Computed values

At the r2SCAN level, potassium hexafluoroarsenate(V) (KAsF6) [#166] shows an energy spacing of the two uppermost valence bands of 0.33 eV.